Calculated properties

DFT-r2SCAN predicts that a Ga atom (bonded to 4 O; 3.38 Å from the defect) at interstitial H (charge -1; as a hydroxyl; nearest metals Ga at 2.4 Å, Zn at 2.5 Å, Zn at 2.6 Å, In at 2.7 Å and In at 2.8 Å) in a-InGaZnO₄ (cooling rate 3 K/ps) (remark: such values missed their lab check; a learned potential made the glass; metals trap two of the electrons, and in HSE06 such forms are almost never as stable as charge +1; includes a lasting rearrangement of the glass; the sign means little, as η is near 1) has a quadrupole coupling C_Q of ⁷¹Ga of -19.0 MHz and a field-gradient asymmetry η of 0.94.